Calculated properties

formula & symmetry & functional & volume-normalized absorption cross section of a small nanosphere in water (400–700 nm) [μm²/μm³] & volume-normalized absorption cross section of a small nanosphere in water (700–1350 nm) [μm²/μm³] \\
\hline
Mg3Sn5 & Cmmm & r²SCAN & 7.7 & 1.6 \\
rhombohedral ScZrN$_2$ & R$\bar{3}$m, #166 & r²SCAN & 41 & 4.1 \\
tetragonal VMo$_4$Ir$_5$ & P4/mmm, #123 & r²SCAN & 7.7 & 3.6 \\
Ba2AgIrO6 & Fm-3m & r²SCAN & 18 & 16 \\
tetragonal TiPd$_9$Sn$_2$ & P4/mmm, #123 & r²SCAN & 11 & 2.8 \\
orthorhombic Ni$_3$Si & Pmmn, #59 & r²SCAN & 21 & 4.9 \\
YScPdAg & F-43m & r²SCAN & 33 & 8.5 \\
monoclinic La$_2$MgPt$_2$Zn$_3$ & Cm, #8 & r²SCAN & 16 & 6.2 \\
BaCa2Zn2Ge2 & R-3m & r²SCAN & 12 & 6.5 \\
orthorhombic Mg$_5$In$_6$Ga & Immm, #71 & r²SCAN & 4.9 & 1.6 \\
tetragonal Zr$_2$Pt & I4/mcm, #140 & r²SCAN & 15 & 4.3 \\
tetragonal Mn$_4$Zn$_5$ & I4/mmm, #139 & r²SCAN & 13 & 5.1 \\
orthorhombic RbAu$_3$Ga$_2$ & Pnma, #62 & r²SCAN & 20 & 5.3 \\
tetragonal Sr$_2$CaSn$_9$ & P4/mmm, #123 & r²SCAN & 8.9 & 1.8 \\
orthorhombic Ti$_3$PO & Cmcm, #63 & r²SCAN & 16 & 4.7 \\
tetragonal CoRuGa$_2$ & P4/mmm, #123 & r²SCAN & 19 & 6.2 \\
hexagonal Mg$_{14}$ZrCu & P$\bar{6}$m2, #187 & r²SCAN & 11 & 2.4 \\
tetragonal MnNi$_6$Al & P4/mmm, #123 & r²SCAN & 13 & 4.8 \\
SrFeCoSi2 & I-4m2 & r²SCAN & 17 & 6.3 \\
tetragonal Mg$_2$Pt$_9$Ga & P4/mmm, #123 & r²SCAN & 12 & 4.5 \\
rhombohedral Y$_8$CP$_3$Se$_4$ & R$\bar{3}$m, #166 & r²SCAN & 10 & 19 \\
tetragonal Ba$_2$Pd$_4$In$_3$Ga & P$\bar{4}$m2, #115 & r²SCAN & 33 & 4.7 \\
tetragonal FeNbN & P4/nmm, #129 & r²SCAN & 13 & 6.1 \\
SrCa2GaN & P4/mmm & r²SCAN+rVV10 & 16 & 13 \\